DFT results

| compound | space group | case | functional | remark | result |
|---|---|---|---|---|---|
| monoclinic zirconium(IV) oxide | P2_1/c, No. 14 | Tc replacing Zr, charge 0, spin 3/2, about C1 symmetry, nucleus: O with 1 Tc at 2.12 Å and 3 Zr at 2.16 to 2.29 Å, 2.12 Å from the atom with the most spin | DD-PBE0 on HSE06 geometries | - | isotropic ¹⁷O hyperfine coupling a -3.29 MHz; axial ¹⁷O hyperfine coupling b (A∥ = a + 2b) 1.88 MHz; quadrupole coupling eQVzz/h of ¹⁷O -1.92 MHz; net spin on the atom (in its Voronoi cell) 0.061 electrons |
| rutile GeO2 | P42/mnm | Tc on Ge's site, charge -1, spin 1, about D2h symmetry, nucleus: O with 3 Ge at 1.85 to 1.93 Å, 3.47 Å from the atom with the most spin, mean of 4 alike | PBEsol on HSE06 geometries | - | isotropic ¹⁷O hyperfine coupling a -2.80 MHz; axial ¹⁷O hyperfine coupling b (A∥ = a + 2b) -0.28 MHz; quadrupole coupling eQVzz/h of ¹⁷O 7.75 MHz; net spin on the atom (in its Voronoi cell) 0.002 electrons |
| cubic yttrium sesquioxide | Ia-3, No. 206 | Ge replacing Y adjacent to H at an interstitial site, charge -1, spin 1/2, on the Y site with 6 O at a mean 2.28 Å, about C1 symmetry, nucleus: O with 1 H at 0.99 Å and 3 Y at 2.28 to 2.38 Å, 3.23 Å from the atom with the most spin | DD-PBE0 on HSE06 geometries | this charge is never the stable one | isotropic ¹⁷O hyperfine coupling a -36.2 MHz; axial ¹⁷O hyperfine coupling b (A∥ = a + 2b) -6.43 MHz; quadrupole coupling eQVzz/h of ¹⁷O -6.98 MHz; net spin on the atom (in its Voronoi cell) 0.038 electrons |
| monoclinic hafnium(IV) oxide | P2_1/c, No. 14 | La replacing Hf adjacent to Ta replacing Hf, charge -1, spin 1/2, about C1 symmetry, nucleus: O with 3 Hf at 2.07 to 2.34 Å, 1 Ta at 2.25 Å and 1 O at 2.38 Å, 2.25 Å from the atom with the most spin | PBEsol on HSE06 geometries | - | isotropic ¹⁷O hyperfine coupling a 0.79 MHz; axial ¹⁷O hyperfine coupling b (A∥ = a + 2b) -3.46 MHz; net spin on the atom (in its Voronoi cell) 0.039 electrons |
| alpha-aluminum(III) oxide | - | C replacing Al adjacent to the Al vacancy, charge +2, spin 2, about C1 symmetry, nucleus: O with 3 Al at 1.87 to 1.94 Å, 9.35 Å from the atom with the most spin, mean of 2 alike | PBEsol on HSE06 geometries | the ground state is unsure | isotropic ¹⁷O hyperfine coupling a -6.10 MHz; axial ¹⁷O hyperfine coupling b (A∥ = a + 2b) -22.0 MHz; quadrupole coupling eQVzz/h of ¹⁷O -8.47 MHz; net spin on the atom (in its Voronoi cell) 0.574 electrons |
| anatase (titanium(IV) oxide) | - | Co replacing Ti, charge +1, spin 1, about Cs symmetry, nucleus: O with 1 Co at 1.77 Å and 2 Ti at 2.01 Å, 1.77 Å from the atom with the most spin | hybrid DFT (HSE06) | a lower, rearranged state exists | isotropic ¹⁷O hyperfine coupling a -6.72 MHz; axial ¹⁷O hyperfine coupling b (A∥ = a + 2b) -14.7 MHz; quadrupole coupling eQVzz/h of ¹⁷O -5.05 MHz; field-gradient asymmetry η 0.06; net spin on the atom (in its Voronoi cell) 0.126 electrons; net s spin on the atom (in its PAW sphere) 0.002 electrons |
| A-lanthanum sesquioxide | - | N replacing O adjacent to Zr replacing La, charge +1, spin 1/2, on the O site with 6 La at a mean 2.73 Å, about C1 symmetry, nucleus: O with 1 Zr at 2.13 Å and 3 La at 2.46 to 2.58 Å, 2.65 Å from the atom with the most spin | DD-PBE0 on HSE06 geometries | this charge is never the stable one | isotropic ¹⁷O hyperfine coupling a -20.2 MHz; axial ¹⁷O hyperfine coupling b (A∥ = a + 2b) -12.5 MHz; quadrupole coupling eQVzz/h of ¹⁷O -1.10 MHz; net spin on the atom (in its Voronoi cell) 0.074 electrons |
| wurtzite zinc monoxide | P6_3mc, No. 186 | S replacing O adjacent to the Zn vacancy, charge +1, spin 1/2, about C1 symmetry, nucleus: O with 3 Zn at 1.94 to 1.96 Å, 2.44 Å from the atom with the most spin | r2SCAN on HSE06 geometries | in a test radical the isotropic part was over 25% off the all-electron value | isotropic ¹⁷O hyperfine coupling a -109 MHz; axial ¹⁷O hyperfine coupling b (A∥ = a + 2b) -43.6 MHz |
| bixbyite In2O3 | Ia-3 | Co on In's site, charge -1, spin 3/2, on the In site with 6 O at a mean 2.19 Å, about C2 symmetry, nucleus: O with 3 In at 2.11 to 2.19 Å and 1 Co at 2.21 Å, 2.21 Å from the atom with the most spin, mean of 2 alike | r2SCAN on HSE06 geometries | in a test radical the isotropic part was over 25% off the all-electron value | isotropic ¹⁷O hyperfine coupling a -12.6 MHz; axial ¹⁷O hyperfine coupling b (A∥ = a + 2b) -2.51 MHz |
| β-gallium sesquioxide | C2/m, No. 12 | Fe replacing Ga adjacent to Ge replacing Ga, charge +1, spin 5/2, on the Ga site with 4 O at a mean 1.84 Å and the Ga site with 6 O at a mean 2.00 Å, about C1 symmetry, nucleus: O with 3 Ga at 1.87 to 2.09 Å and 1 Fe at 2.05 Å, 2.05 Å from the atom with the most spin | DD-PBE0 on HSE06 geometries | - | isotropic ¹⁷O hyperfine coupling a -9.98 MHz; axial ¹⁷O hyperfine coupling b (A∥ = a + 2b) -2.86 MHz; quadrupole coupling eQVzz/h of ¹⁷O -2.59 MHz; net spin on the atom (in its Voronoi cell) 0.087 electrons |
| alpha-quartz SiO2 | P3221 | As on Si's site next to S on O's site, charge 0, spin 1/2, about C1 symmetry, nucleus: O with 1 Si at 1.62 Å and 1 As at 1.75 Å, 3.03 Å from the atom with the most spin | r2SCAN on HSE06 geometries | in a test radical the isotropic part was over 25% off the all-electron value | isotropic ¹⁷O hyperfine coupling a -19.8 MHz; axial ¹⁷O hyperfine coupling b (A∥ = a + 2b) -2.45 MHz |
| ordered Hf0.5Zr0.5O2 | Pc, No. 7 | F replacing O adjacent to La replacing Zr, polar orthorhombic phase, Hf and Zr in alternate (001) planes, charge +1, spin 1/2, on the O site with 2 Hf and 1 Zr at a mean 2.11 Å, about C1 symmetry, nucleus: O with 1 O at 2.07 Å, 2 Hf at 2.20 to 2.33 Å and 2 Zr at 2.21 to 2.26 Å, 2.07 Å from the atom with the most spin | PBEsol on HSE06 geometries | a lower, rearranged state exists | isotropic ¹⁷O hyperfine coupling a -48.7 MHz; axial ¹⁷O hyperfine coupling b (A∥ = a + 2b) -56.6 MHz; quadrupole coupling eQVzz/h of ¹⁷O -5.28 MHz; net spin on the atom (in its Voronoi cell) 0.358 electrons |
| ZrSiO4 | I41/amd | F on O's site next to a vacancy of Zr, charge 0, spin 1/2, about C1 symmetry, nucleus: O with 1 Si at 1.63 Å and 2 Zr at 2.13 to 2.29 Å, 2.84 Å from the atom with the most spin | r2SCAN on HSE06 geometries | this charge is never the stable one; in a test radical the isotropic part was over 25% off the all-electron value | isotropic ¹⁷O hyperfine coupling a -5.15 MHz; axial ¹⁷O hyperfine coupling b (A∥ = a + 2b) -5.01 MHz |
| hafnon (hafnium(IV) silicate) | - | La replacing Hf adjacent to the O vacancy, charge -2, spin 1/2, about Cs symmetry, nucleus: O with 1 Si at 1.72 Å and 2 Hf at 2.07 to 2.19 Å, 4.34 Å from the atom with the most spin, mean of 2 alike | DD-PBE0 on HSE06 geometries | - | isotropic ¹⁷O hyperfine coupling a -23.5 MHz; axial ¹⁷O hyperfine coupling b (A∥ = a + 2b) -2.47 MHz; quadrupole coupling eQVzz/h of ¹⁷O 2.51 MHz; net spin on the atom (in its Voronoi cell) 0.019 electrons |
| rock-salt magnesium monoxide | - | F replacing O adjacent to Ti replacing Mg, charge 0, spin 3/2, about Cs symmetry, nucleus: O with 6 Mg at 2.09 to 2.11 Å, 3.58 Å from the atom with the most spin | DD-PBE0 on HSE06 geometries | - | isotropic ¹⁷O hyperfine coupling a -16.2 MHz; axial ¹⁷O hyperfine coupling b (A∥ = a + 2b) -1.28 MHz; quadrupole coupling eQVzz/h of ¹⁷O 0.26 MHz; net spin on the atom (in its Voronoi cell) 0.033 electrons |